Simulation summary

* adsorbate-free Ru(0001) against model SiOCH (methylated a-SiO2, 2.8 Si-bound CH3 and 1.4 OH per square nanometre), initial uptake of RuO4 after the inhibitor thiophene (100 Pa; a full layer wherever it stays), precursor supplied at 10 Pa: transition-state theory on r²SCAN+rVV10 (no better than guessing on published processes) (remark: this method missed its lab check on sticking probabilities; first steps on ideal surfaces, not a film's selectivity; one patch of a glass that a learned potential made; the slab may have a lower form; this approach missed its lab check on selectivity; uptake on Ru(0001) may be too high; uptake on SiOCH may be too low) log10[uptake rate on Ru(0001) / uptake rate on SiOCH] at 150 °C 13.2, log10[uptake rate on Ru(0001) / uptake rate on SiOCH] at 250 °C 11.5, log10[uptake rate on Ru(0001) / uptake rate on SiOCH] at 350 °C 10.2